Q: What does r2SCAN+rVV10 give for MgCd5As2Cl6 (P-3m1)?
A: The energy spacing of the two uppermost valence bands is 0.06 eV.

Task: estimate the DFT-r2SCAN result for Ba2HfF8 (Cm).
Answer: energy spacing of the two uppermost valence bands 0.00 eV

Q: What does r2SCAN+rVV10 give for AlSe$_6$Sn$_4$ (No. 1)?
A: The energy spacing of the two uppermost valence bands is 0.59 eV.

Task: estimate the r2SCAN+rVV10 result for AgCaSe$_2$TeY (No. 63).
Answer: energy spacing of the two uppermost valence bands 0.10 eV

Q: What does r2SCAN+rVV10 give for AcAg$_2$Cl$_6$Na (No. 146)?
A: The energy spacing of the two uppermost valence bands is 0.00 eV.

Q: What does r2SCAN+rVV10 give for As$_2$Fr$_2$Ga$_2$O (No. 12)?
A: The energy spacing of the two uppermost valence bands is 0.00 eV.

Q: What does DFT-r2SCAN give for La$_6$MoO$_{12}$ (No. 148)?
A: The energy spacing of the two uppermost valence bands is 0.00 eV.

Task: estimate the DFT-r2SCAN result for Ca$_2$HfS$_4$ (No. 55).
Answer: energy spacing of the two uppermost valence bands 0.21 eV

Q: What does r2SCAN+rVV10 give for AgCl$_6$Cs$_2$Sb double perovskite (No. 225)?
A: The energy spacing of the two uppermost valence bands is 1.18 eV.

Task: estimate the DFT-r2SCAN result for Li2CeCu2S4 (C2/m).
Answer: energy spacing of the two uppermost valence bands 0.22 eV

Q: What does DFT-r2SCAN give for Be$_2$MgN$_2$ (No. 164)?
A: The energy spacing of the two uppermost valence bands is 0.00 eV.

Q: What does DFT-r2SCAN give for FeNiSb$_2$Zr$_2$ (No. 160)?
A: The energy spacing of the two uppermost valence bands is 0.41 eV.